Simulation summary

Crystal & System & Functional & Remark & Relative energy with respect to the ferroelectric Pca2_1 phase [meV per formula unit] \\
\hline
antipolar orthorhombic (Pbca) ZrO2 with Ge on 9.38% of the cation sites & stress-free, one quasi-random Zr29Ge3O64 cell & LDA & not checked against measurements; the polar phase is strongly distorted & 33.2 \\
Nd-doped m-Hf0.5Zr0.5O2 (P21/c), 12.5 cat% Nd, with 3.12% compensating O vacancies & fully relaxed, single Hf14Zr14Nd4O62 SQS & HSE06 on r2SCAN+rVV10 geometries & not checked against measurements & -31.5 \\